{"formula": "pyrite-type GeN2", "sg": "No. 205", "case": "Ta dopant on a Ge site (Ta_Ge), 1 out of 8", "xc": "GGA-PBEsol", "total spin magnetic moment of the cell [Bohr magnetons]": 1, "largest on-site spin moment [Bohr magnetons]": 0.426}
{"formula": "ZrVPt6", "sg": "P4/mmm", "case": "neutral Pt vacancy (next to 8 Pt, 2 V and 2 Zr), 32-atom cell, from the pure elements", "xc": "GGA-PBEsol", "formation energy E_f [eV]": 2.16}
{"formula": "Hf2Pt3S7Se3", "sg": "No. 8", "case": "ultrathin sheet, 2-layer", "xc": "rVV10", "remark": "doubtful", "electron affinity (EA) [eV]": 5.00}
{"formula": "Ir2SbAsTe2", "sg": "No. 4", "xc": "MACE-MPA-0 (machine-learned potential)", "Voigt–Reuss–Hill shear modulus [GPa]": 76.13, "Young's modulus (Voigt–Reuss–Hill average) [GPa]": 190.8, "maximum zone-centre vibrational frequency of the computational cell [cm⁻¹]": 208.5, "enthalpy of mixing ΔH_mix from the Pca21 end members IrAsTe and IrSbTe [meV/atom]": 21.07, "ν (Hill average)": 0.253, "longitudinal acoustic velocity (polycrystalline average) [km/s]": 4.633}